## ScPt₂Ag (space group I4/mmm), neutral vacancy on the scandium sublattice, 32-atom cell, from the pure elements
DFT (PBEsol) results
defect formation enthalpy ΔHf: 4.6 eV

## PbCd₅S₃Se₃ (space group Cm), neutral lithium at an interstitial site, 36-atom cell, from the pure elements
r2SCAN meta-GGA results
remark: doubtful
defect formation enthalpy ΔHf: -0.5 eV

## CaNiSb₂ (space group P4/nmm), neutral antimony-on-nickel antisite defect, 32-atom cell, from the pure elements
DFT (PBEsol) results
defect formation enthalpy ΔHf: 1.7 eV

## SrInB₂O₆ (space group R-3), neutral vacancy on the boron sublattice, 40-atom cell, from the pure elements
DFT (PBEsol) results
defect formation enthalpy ΔHf: 5.9 eV

## ordered In₀.₅Al₀.₅As₀.₂₅Sb₀.₇₅ (space group P3m1), neutral arsenic-on-antimony antisite defect (site 1 of 3), 32-atom cell, from the pure elements
vdW-DF2 results
remark: doubtful: it includes the strain energy of another functional's geometry
defect formation enthalpy ΔHf: -0.6 eV

## Rh₃Cu (space group C2/m), neutral vacancy on the copper sublattice, 32-atom cell, Cu-rich
MACE-MPA-0 (machine-learned potential) results
defect formation enthalpy ΔHf: 1.6 eV

## NaZnSb (space group P4/nmm), neutral Na vacancy, under -1.5% of biaxial strain in the (001) plane, 24-atom cell, from the pure elements
PET-OMAD-S (machine-learned potential) results
defect formation enthalpy ΔHf: 1.2 eV

## Ga7AlSe5S3 (space group P3m1), neutral S-on-Se antisite (site 5 of 5), 48-atom cell, from the pure elements
PET-OMat-S+D3(BJ) (machine-learned potential) results
defect formation enthalpy ΔHf: -0.4 eV